First-principles data

1. am-InGaZnO4, mean spectrum of 64 random O atoms, defects: none, broadening: 1 eV, energy calibration: ZnO peak (expt.): r2SCAN with half a core hole (remark: not checked against measurements; a learned potential made the glass) O K-edge XAS cross section at the maximum of the sole peak 0.95 Mb